Calculated properties

Compound & Case & Functional & Remark & Reverse activation barrier from the separately adsorbed products [eV] & Energy of the transition state less that on the clean surface, both relative to the gas [eV] \\
\hline
the reaction N2H4* + O* → NH2NH* + OH* on Ru(0001) precovered with 5.9 O per nm² & 1.02 nm² cell & rev-vdW-DF2 & this method missed its lab check on clean surfaces' barriers & 0.50 & 0.37 \\